First-principles data

Compound & Symmetry & Case & Method & Result \\
\hline
rhombohedral Bi2S3 & R-3m, rhombohedral & +1.5% isotropic strain within the (0001) plane & r2SCAN+D3(BJ) & strain along the (0001) plane normal -1.542 % \\
monoclinic VTe4 & C2/c, monoclinic & - & r2SCAN+D3(BJ) & mean density of states in a window of roughly ±0.4 eV centred on EF 0.427 states/eV per atom \\